formula & method & remark & net magnetic moment μ [Bohr magnetons per atom] \\
\hline
A15 V$_3$Sn & rVV10 & - & 0.00 \\
trirutile-type NiTa$_2$O$_6$ & rVV10 & in its own antiferromagnetic order & 0.00 \\